Simulation summary

* In3As2Sb (space group No. 8), Cm site ordering, fraction of unlike pairs = 44%: LDA (remark: doubtful: it includes the strain energy of another functional's geometry) E_rel (reference: Cm ordering, 50% unlike pairs) 4.251 meV/atom
* AlGa2As3 (space group No. 8), Cm site ordering, fraction of unlike pairs = 44%: GGA-PBEsol E_rel (reference: Cm ordering, 50% unlike pairs) -0.275 meV/atom
* ordered In0.5Ga0.5P0.625As0.375 (space group No. 1): LDA (remark: doubtful: it includes the strain energy of another functional's geometry) E_rel (reference: Cm ordering, 50% unlike pairs) -1.992 meV/atom
* ordered WS0.75Se1.25 (space group No. 8), Cm site ordering, fraction of unlike pairs = 40%: PET-OMat-S (machine-learned potential) (remark: doubtful: it includes the strain energy of another functional's geometry) E_rel (reference: Cm ordering, 50% unlike pairs) 2.211 meV/atom
* W4S5Se3 (space group Cm), Cm order with 35% unlike pairs: MACE-MPA-0+D3(BJ) (machine-learned potential) E_rel (reference: Cm ordering, 50% unlike pairs) 1.331 meV/atom